We ran HSE06 hybrid DFT on LiGaH4 [I41/a] and found that its calculated smallest direct band-gap energy Eg,dir is 4.88 eV.
When half-Heusler ZrPdSn is calculated with HSE06 hybrid DFT, the calculated smallest direct band-gap energy Eg,dir is 1.45 eV.